Calculated properties

Crystal & Symmetry & System & Theory & Density of electronic states g(E) within roughly 0.2 eV on either side of the Fermi level [states/eV per atom] \\
\hline
V4Nb & R-3m & at 12 GPa & r²SCAN & 1.518 \\